Simulation summary

crystal; space group; case; method; cell volume per atom [Å^3/atom]
CaGa₂In; Cmcm; -; DFT (r2SCAN); 22.3
Cs₂Se₄TlV; I4̄2m; under 2 GPa pressure; mBEEF; 34.1
Cd₄GeO₈Si; F4̄3m; -; MACE-MPA-0 (machine-learned potential); 12.5
CsKTlTaSe4; I222; -; TPSS; 36.2
BrCsIRb; Imm2; -; DFT (r2SCAN); 49.7
Cu₇Rh; P4/mmm; -; HSE12; 12.2
MgCu2SnTe4; I-4; -; DFT (PBEsol); 29.3
Ge₂LaRu₂Zn; P4mm; -; DFT (r2SCAN); 19.4
AgBO₂; C2/c; -; rVV10; 12.5
C₆Mo₂NbTa₃; P3m1; -; HISS; 10.6
Al₂GaGe₂IrSc₃; Amm2; -; DFT (PBEsol); 17.1
Fe6AlGaSi4; I4/mmm; -1.5% uniaxial strain along [001]; PET-MAD-S 1.6 (machine-learned potential); 10.5